First-principles data

amorphous InGaZnO4 of low density (5.53 g/cm³), O atom (bonded to 2 Ga and 1 Zn at 1.83 to 2.02 Å), defect-free, quenched sample 8
functional: HSE06 on r2SCAN geometries
remark: such values missed their lab check; a learned potential made the glass
quadrupole coupling C_Q of ¹⁷O: 4.86 MHz